A neutral S atom on Ge's site in H-covered Ge(001)-2×1 (1.28 nm² cell) was studied in r²SCAN+rVV10 (remark: this method missed its lab check), where its segregation energy from the ninth to the second atomic layer, negative if favourable equals -0.45 eV, its ΔE_seg (L9 → L4, trough site between dimer rows), <0 favourable equals -0.12 eV, its segregation energy from the ninth to the fourth atomic layer (under a dimer row), negative if favourable equals 0.04 eV, its segregation energy from the ninth to the sixth atomic layer, negative if favourable equals 0.01 eV and its segregation energy from layer 9 to the outermost layer with the H at that surface site desorbed as ½ H₂, negative if favored equals -1.31 eV. Within rev-vdW-DF2//r²SCAN+rVV10, a neutral Te atom on Ge's site in clean strained-Ge (001) surface (2×1, −3.0% in-plane strain) (surface supercell of 1.20 nm²) (remark: r2SCAN+rVV10 missed its lab check; may include the trapping of the dopant's carrier) is found to have a segregation energy from the ninth to the second atomic layer, negative if favourable of -1.80 eV, a ΔE(9→3) under a dimer row, negative when favorable of -1.27 eV, a ΔE_seg (L9 → L4, trough site between dimer rows), <0 favourable of -0.70 eV and a segregation energy from the ninth to the sixth atomic layer, negative if favourable of -0.29 eV.